Simulation summary

1. rhombohedral ZrSnSe2 in R-3m: HSE calculated Eg 0.0 eV
2. orthorhombic CoGe2 in Cmce: r²SCAN calculated Eg 0.0 eV; vs observed: CoGe2 (phase not stated): band gap 0 eV (metallic, no gap)
3. AgInP2O7 in P21/c: HSE calculated Eg 4.5 eV
4. rhombohedral Rb3Sc3US8 in R-3m: r2SCAN+rVV10 calculated Eg 0.8 eV
5. monoclinic MgTeO4 in P2_1/c: HSE calculated Eg 3.3 eV
6. MnAl2Se3S in P1: GW (G₀W₀@r2SCAN) calculated Eg 4.1 eV
7. monoclinic Co(NO3)2·2H2O in P2_1/c: HSE calculated Eg 4.3 eV
8. CmH2At in R-3m: HSE calculated Eg 2.4 eV